DFT results

* CaF2-type CoSi2, Zn_{Co} defect, 1/8 substitution: LDA density of states within about 0.4 eV of the Fermi level 0.242 states/eV per atom
* Al4La3O12Y (Im-3m, cubic): PBEsol (remark: doubtful) hole mass (harmonic mean over directions) 0.848 m_e